Computed values

ordered Ge0.75Si0.25 (P-4m2), under 8 GPa by Tersoff (force field) => average volume per atom 20.2 Å³ per atom
Cr1 Cu1 O6 Sc2 (C2/m) by PBEsol (remark: doubtful) => formation energy per atom -2.40 eV per atom
Co1 Mg1 Pt2 (C2/m) by r2SCAN => average volume per atom 14.4 Å³ per atom
Ag2 Al1 Ga1 O4 (P-3m1), superlattice, 1/1 stacking by TASK (remark: doubtful) => hole effective mass m_h* harmonically averaged over directions 2.265 m0
Al3 Cu1 Ti2 (R-3m) by PBEsol => net magnetic moment μ 0.05 Bohr magnetons per atom
Ga2 Zn1 Zr1 (P4/mmm) by r2SCAN+SOC => formation energy per atom -0.53 eV per atom
Cl6 Cs1 Fr2 I3 (C2/m) by r2SCAN+D4 (remark: doubtful) => hole effective mass m_h* harmonically averaged over directions 1.479 m0
Ba2Bi2O7 (Imma) by PBEsol => Debye temperature (elastic) 351.1 K
Ag10 Au1 Pt1 (Fmmm) by r2SCAN+rVV10 => formation energy per atom -0.03 eV per atom
Pt1 Rh2 Zn1 (I4/mmm) by LDA (remark: doubtful: the average over energy may be far from the value at the Fermi level itself, and can even change the other way) => DOS within ~0.2 eV of E_F 1.073 states/eV per atom
Ruddlesden-Popper Sr3Fe2O6 (I4/mmm), under +4.5% shear between [001] and [110] by rigid-ion Morse (force field) (remark: not the ground state) => minimum optical phonon frequency ω_min at the Γ point (imaginary modes negative) 72.29 cm-1
Ag1 Bi1 F4 (I4_1/amd), +2.4% biaxial strain in (001), no Poisson relaxation by PBEsol+D3 => calculated bandgap energy 2.77 eV